Simulation summary

Calculations on the recoil ejection of HCl from the surface of initially bare α-quartz SiO2(0001), closed by siloxane bridges, then modified (added HCl: 7.0 per nm²) (kick along the outward normal to the group HCl as a whole, which has no covalent bonds to the surface and whose Cl is outermost, 1.44 nm² cell at 0 K, one trajectory after a recoil of 0.1972 eV, the departing fragment being the kicked atoms with any ligands that hung on them, less any that have broken away) with r²SCAN molecular dynamics (remark: may be off, as the trajectory didn't conserve energy well) yield a largest surface-ward force on the departing fragment of 0.10 eV/Å and an elevation gain of the outgoing fragment where the pull-back force peaks of 1.72 Å.

With r²SCAN molecular dynamics, we obtain for the recoil ejection of Hf from the surface of m-HfO2(-111) (bare, then O exchanged for 2 Br, 3.1/nm²) (kick along the outward normal to the Hf atom, which has 5 Hf-O and 2 Hf-Br bonds to the surface and lies 2.43 Å below the highest atom, 1.31 nm² cell at 0 K, one trajectory after a recoil of 18.24 eV, the departing fragment being the kicked atoms with any ligands that hung on them, less any that have broken away) (remark: may be off, as the trajectory didn't conserve energy well) a largest surface-ward force on the departing fragment of 8.99 eV/Å and an elevation gain of the outgoing fragment where the pull-back force peaks of 1.02 Å.

Calculations on the recoil ejection of MoH from the surface of initially bare Mo(110), then modified (added H: 14.3 per nm²) (kick along the outward normal to the group MoH as a whole with ligands that it shared with its neighbours, which has 10 Mo-Mo, 2 Mo-H and 2 H-Mo bonds to the surface and whose Mo lies 1.08 Å below the highest atom, 0.84 nm² cell at 0 K, one trajectory after a recoil of 8.426 eV, the departing fragment being the kicked atoms with any ligands that hung on them, less any that have broken away) with r²SCAN molecular dynamics yield a largest surface-ward force on the departing fragment of 3.37 eV/Å and an elevation gain of the outgoing fragment where the pull-back force peaks of 0.56 Å.

With r²SCAN molecular dynamics, we obtain for the recoil ejection of AlCl2 from the surface of initially bare α-Al2O3(0001), then modified (O replaced by 2 Cl: 5.1 per nm²) (kick along the outward normal to the group AlCl2 as a whole, which has 2 Al-Cl bonds to the surface and whose Al lies 1.59 Å below the highest atom, 1.37 nm² cell at 0 K, one trajectory after a recoil of 4.294 eV, the departing fragment being the kicked atoms with any ligands that hung on them, less any that have broken away) (remark: may be off, as the trajectory didn't conserve energy well) a largest surface-ward force on the departing fragment of 3.22 eV/Å and an elevation gain of the outgoing fragment where the pull-back force peaks of 1.20 Å.